Compound  Space group  System  Functional  Energy difference ΔE with respect to the unstrained lattice [meV per atom]  Average in-plane normal stress (+ tensile, − compressive) [GPa]
MgCdTe2  P-4m2  +1.2% biaxial strain in the (001) plane  PBEsol+D3  0.879  0.392
Cd₄S₅Te₂Zn₃  No. 160  (0001)-plane biaxial strain: +0.5%  Stillinger-Weber (force field)  0.578  0.745